{"formula": "low-cristobalite SiO2(101) carrying 4.9 single silanol (≡Si–OH) sites per nm²", "case": "etch step (*O)3SiBr + HCl(g) → (*O)2SiBrCl + *OH (HCl breaking the Si-O back bond), 1.63 nm² cell", "xc": "HSE06-D3(BJ)//r2SCAN+rVV10 with a ωB97M-V cluster correction", "remark": "r2SCAN+rVV10 missed its lab check on barriers", "ΔE‡ relative to the adsorbed reactants [eV]": 1.88}